Calculated properties

HISS run on V_O–H complex near the a-HfO2/a-Al2O3 interface, 5.0 Å into the a-Al2O3 from interface 1 (remark: one site in one model; shallow levels aren't counted; the passivant doesn't stay bonded at the defect; includes a wider rearrangement of the stack; its depth differs with its charge) finished: equilibrium charge state for E_F = E_VBM of a-HfO2 = 3 e, stable charge state at the CBM of amorphous HfO2 = -1 e